First-principles data

We ran r²SCAN on Pd9Pt2Ag [P4/mmm, #123] and found that its mean Bader basin volume (Pd) is 14.8 Å³, its mean Bader basin volume (Pt) is 16.9 Å³ and its mean Bader basin volume (Ag) is 14.8 Å³.
We ran r²SCAN on Nb4CAs2 [Pbam, #55] and found that its mean Bader basin volume (Nb) is 14.6 Å³, its mean Bader basin volume (C) is 11.7 Å³ and its mean Bader basin volume (As) is 21.0 Å³.
When Ta4NiGe [I422] is calculated with r²SCAN, the mean Bader basin volume (Ta) is 16.3 Å³, the mean Bader basin volume (Ni) is 14.6 Å³ and the mean Bader basin volume (Ge) is 16.8 Å³.
When MgCoRhGa [F-43m, #216] is calculated with r²SCAN, the mean Bader basin volume (Mg) is 4.9 Å³, the mean Bader basin volume (Co) is 14.7 Å³, the mean Bader basin volume (Rh) is 20.8 Å³ and the mean Bader basin volume (Ga) is 13.4 Å³.
When SmPd2Ga2 [I4/mmm] is calculated with r²SCAN, the mean Bader basin volume (Sm) is 19.3 Å³, the mean Bader basin volume (Pd) is 20.3 Å³ and the mean Bader basin volume (Ga) is 16.6 Å³.
When ordered LaGa1.5Al1.5 [Pm, #6] is calculated with r²SCAN, the mean Bader basin volume (La) is 23.8 Å³, the mean Bader basin volume (Ga) is 23.5 Å³ and the mean Bader basin volume (Al) is 19.2 Å³.
We ran r²SCAN on SrPdP2 [Cmcm, #63] and found that its mean Bader basin volume (Sr) is 17.9 Å³, its mean Bader basin volume (Pd) is 18.3 Å³ and its mean Bader basin volume (P) is 21.2 Å³.
When Ni(O2)F [C222_1, #20] is calculated with r2SCAN+U, the mean Bader basin volume (Ni) is 8.7 Å³, the mean Bader basin volume (O) is 10.1 Å³ and the mean Bader basin volume (F) is 10.9 Å³.